| formula | symmetry | system | theory | remark | engineering tensile strain at peak stress [%] |
|---|---|---|---|---|---|
| trigonal Pd-Al compound Pd₂Al₃ | P3̄m1, No. 164 | D5₁₃ structure, uniaxial tension along [21̄1̄0], all other stress components relaxed | PBEsol | not checked against measurements; in r2SCAN an instability sets in before the peak | 22.5 |
| hexagonal TaN (tantalum nitride) | P6̄2m, No. 189 | ε phase, uniaxial tension along [0001], other stresses relaxed | RPBE | not checked against measurements; in r2SCAN an instability sets in before the peak | 32.5 |
| tetragonal Sn | I4₁/amd, No. 141 | β-Sn-type lattice, uniaxial tension in the [110] direction, transverse and shear stresses relaxed | PBEsol | not checked against measurements | 10 |
| cubic Ag | Fm3̄m, No. 225 | under [211] uniaxial tensile stress | PBEsol | not checked against measurements; in r2SCAN an instability sets in before the peak | 17.5 |
| tetragonal SnO₂ (tin oxide) | P4₂/mnm, No. 136 | rutile-type structure, uniaxial tension along [100], other stresses relaxed | r²SCAN | not checked against measurements; in r2SCAN an instability sets in before the peak | 27.5 |
| orthorhombic PtSi (platinum silicide) | Pnma, No. 62 | isostructural with MnP, axes chosen so that b < a < c, pulled parallel to [100], only the axial stress nonzero | PBEsol | not checked against measurements; in r2SCAN the structure is unstable, or nearly so, even before it's strained; earlier instabilities weren't tested | 17.5 |
| tetragonal SiO₂ | P4₂/mnm, No. 136 | rutile-type structure, uniaxial tension along [001], other stresses relaxed | r²SCAN | not checked against measurements; in r2SCAN an instability sets in before the peak | 25 |
| tetragonal Nb-Al compound NbAl₃ | I4/mmm, No. 139 | D0₂₂, ideal tension in [100], relaxed transverse and shear stresses | PBEsol | not checked against measurements; in r2SCAN an instability sets in before the peak | 14.5 |
| tetragonal W₅Si₃ (tungsten silicide) | I4/mcm, No. 140 | W₅Si₃-type, uniaxial tension along [001], other stress components relaxed | PBEsol | not checked against measurements; in r2SCAN an instability sets in before the peak | 37.5 |
| Mo3Al | Pm-3n | Cr3Si-type structure, in tension along [111], other stresses relaxed | RPBE | not checked against measurements | 21.3 |
| Ni2Al3 | P-3m1 | D513 structure, in tension along [0001], other stresses relaxed | PBEsol | not checked against measurements | 20 |
| hexagonal MoSi₂ (molybdenum silicide) | P6₂22, No. 180 | C40 structure, uniaxial tension along [101̄0], all other stress components relaxed | RPBE | not checked against measurements; treated as a metal, though r2SCAN gives it a small gap | 13.9 |
| Ni | Fm-3m | in tension along [211], other stresses relaxed | RPBE | not checked against measurements; in PBEsol an instability sets in before the peak | 20 |